CaClI in C2/m, +3% uniaxial strain along [001] | r2SCAN+D3(BJ) | lowest optical phonon at the zone centre (negative if imaginary) 42.68 cm⁻¹
orthorhombic Al$_{3}$P$_{2}$As in Imm2, under an applied pressure of 1 GPa | r²SCAN | lowest optical phonon at the zone centre (negative if imaginary) 118.5 cm⁻¹ | mean lattice thermal conductivity at 300 K 53.41 W/(m K) | mean lattice thermal conductivity at 300 K with a single isotope of each element 53.41 W/(m K)